First-principles data

V_OH defect (one H inside an O vacancy) in a-In-Ga-Zn-O with In:Ga:Zn = 2:1:1, 22 sampled electron trap sites, E_F at the CBM | HSE06 (relaxed in HSE06) (remark: a learned potential made the glass; not checked against measurements) | fraction of sites where charge state +1 has the lowest formation energy 100 %
amorphous Si3N4 with 4.3 NH2 and 4.3 NH per nm², reaction N-H* + MoCl5 → N-MoCl4* + HCl at a full inhibitor layer of butanoic acid (bound by nPrCOOH + NH2* → C4H7O2* + NH3; 4.3 per nm²), 1.16 nm² cell | rev-vdW-DF2//r2SCAN+rVV10 (remark: not checked against measurements; its edge-sharing tetrahedra may be unusually reactive; one patch of a glass that a learned potential made; the separated products may be too high; the slab has a lower form) | reaction energy to the fully separated products, referenced to the separated reactants 0.02 eV
1T-SnSe2 (monolayer, free-standing), defect: F adatom | r2SCAN+rVV10 with spin–orbit coupling (remark: the same atoms are lower as another defect; such values missed their lab check) | acceptor ionization energy (0/1-) 0.77 eV | (0/1-) thermodynamic transition level below the conduction band edge 0.31 eV | charge-state transition energy E(0/-1) on the absolute vacuum scale -5.52 eV
adlayer of Cp on W(110), surface cell area 1.78 nm² | r2SCAN+rVV10//rev-vdW-DF2 (remark: not checked against measurements) | adsorbate formation energy averaged over the layer, 0.6 nm⁻², with chemical potentials set by CH4(g) and H2(g) 3.96 eV | adsorbate formation energy averaged over the layer, 1.1 nm⁻², with chemical potentials set by CH4(g) and H2(g) 4.00 eV | adsorbate formation energy averaged over the layer, 1.7 nm⁻², with chemical potentials set by CH4(g) and H2(g) 4.02 eV | adsorbate formation energy averaged over the layer, 2.2 nm⁻², with chemical potentials set by CH4(g) and H2(g) 4.02 eV | adsorbate formation energy averaged over the layer, 2.8 nm⁻², with chemical potentials set by CH4(g) and H2(g) 4.06 eV | adsorbate formation energy averaged over the layer, 3.4 nm⁻², with chemical potentials set by CH4(g) and H2(g) 4.22 eV
perovskite SrSnO3, (001) film at -2% biaxial strain, space group P21/m | r2SCAN+rVV10 (remark: not checked against measurements) | fractional contribution of oxygen to the valence band edge 0.94 | fractional contribution of tin to the conduction band edge 0.48 | fractional contribution of oxygen to the conduction band edge 0.47 | fractional contribution of strontium to the conduction band edge 0.05
gaseous AsHMe2, name: dimethylarsine | r2SCAN-D4//ωB97X-D3(BJ) | ionization energy (adiabatic) 8.32 eV
Ti(N(CH3)2)Cl2 adsorbed on Si/Ti-terminated C54-TiSi2(131) (axes a < b < c) | rev-vdW-DF2 (remark: this method missed its lab check) | energy of formation from Ti(s), CH4(g), NH3(g), HCl(g) and H2(g) -4.77 eV
dehydrated amorphous SiO2 with 1.4 free OH groups per nm² and strained, exposed Si atoms, reaction Si2H6 → SiH2(SiH3)* + H* (opening one of the surface's Si-O bonds), 1.45 nm² supercell | r2SCAN+rVV10 (remark: this method missed its lab check on barriers; a lower, reacted state exists; one patch of a glass that a learned potential made; the slab has a lower form) | activation energy from the adsorbed state 0.35 eV
the gas-phase reaction MoCl4(PMe3)2 + SiH4 → MoHCl3(PMe3)2 + SiH3Cl | ωB97M-V//PBE0-D3(BJ) (remark: not checked against measurements; oxidative addition wasn't searched) | enthalpy of activation at 298 K (one step, relative to separated reactants) 137.6 kJ mol⁻¹ | activation Gibbs energy ΔG‡ at 298 K and 1 bar for a single step, with separated reactants as the zero of energy 191 kJ mol⁻¹ | activation Gibbs energy ΔG‡ at 500 K and 1 bar for a single step, with separated reactants as the zero of energy 227 kJ mol⁻¹ | activation Gibbs energy ΔG‡ at 700 K and 1 bar for a single step, with separated reactants as the zero of energy 262 kJ mol⁻¹
(0001) LaF3 surface, ligand transfer F* + BCl3 → Cl* + BFCl2, which hands Cl to a top La atom (originally bonded to 9 F), 1.33 nm² surface cell | rev-vdW-DF2//r2SCAN+rVV10 (remark: not checked against measurements) | pre-reaction adsorption energy, negative for a bound state -1.07 eV | energy of the separated products relative to the separated reactants -0.66 eV | reaction energy before product desorption, relative to the separated reactants -1.01 eV | E_des(product) 0.35 eV
beta-Ga2O3 (space group C2/m), interstitial W | HSE06 hybrid DFT (remark: a lower state may be missing; this method missed its lab check on levels) | zero-phonon line energy E_ZPL for capture of a hole by the defect with charge +4 2.22 eV | lattice relaxation energy for hole capture by the +4 charge state 1.00 eV | average phonon energy ⟨ħω⟩ for hole trapping at a defect of charge +4 79 meV | Huang–Rhys factor (lower bound) for hole capture in the +4 charge state 12.6 | classical NMP hole-capture barrier (initial charge state +4) 0.37 eV | emission peak energy for radiative hole capture in charge state +4 1.22 eV
B/P co-doped amorphous silica (3 B and 2 P per 14 Si, Si28B6P4O75 supercell), one N2 molecule, at the limiting constriction of one cell, ringed by 7 Si, 1 B, 3 P and 11 O atoms, centre 2.39 Å from the nearest atom of the unperturbed matrix, nearest contact N–O at 2.58 Å | rev-vdW-DF2 on r2SCAN+rVV10 geometries (remark: not checked against measurements; the glass is a bond-switching model) | permeation activation energy E_P (maximum along the most favorable pathway through the glass, measured from the free gas) 0.59 eV | diffusion barrier (highest point on the lowest-barrier path through the glass, relative to the lowest-energy site) 0.81 eV
interstitial molecular O2 in amorphous In-Ga-Zn-O with In:Ga:Zn of 1:3:2 | HISS (remark: a learned potential made the glass; not checked against measurements, and a related check on crystals missed) | σ[ε(0/-2)] across void-adjacent sites 0.25 eV | σ[ε(0/-1)] across void-adjacent sites 0.38 eV | σ[ε(-1/-2)] across void-adjacent sites 0.38 eV
amorphous InGaZnO_x (In/Ga/Zn molar ratio 2/1/2), O atom (bonded to 2 In and 1 Zn; 2.90 Å from the defect) at an O vacancy holding two H (charge 0; as two H on metals; the missing O was bonded to 3 In and 1 Ga; nearest metals Ga at 1.9 Å, In at 2.3 Å, In at 2.6 Å, In at 2.6 Å and Ga at 3.3 Å) | r2SCAN meta-GGA (remark: not checked against measurements; a learned potential made the glass; with the core hole its sign may differ) | initial-state contribution to the O 1s binding energy shift from the average over O atoms in the defect-free film -0.53 eV | defect-induced initial-state shift in the O 1s binding energy of the same atom 0.10 eV
CH2N on Ru(10-11) | rev-vdW-DF2 | shortest adsorbate-to-substrate C–Ru bond distance 2.24 Å | shortest adsorbate-to-substrate N–Ru bond distance 2.01 Å | C–H bond distance in the adsorbate 1.09 Å | C–N bond distance in the adsorbate 1.36 Å
CaF2 (space group Fm-3m), CaF2 prototype, tensile axis ∥ [111], all other σ_ij = 0 | GGA-PBEsol (remark: the same calculation in r2SCAN missed its lab check; in r2SCAN an instability sets in before the peak) | ideal tensile strength (first maximum of the true stress) 5.86 GPa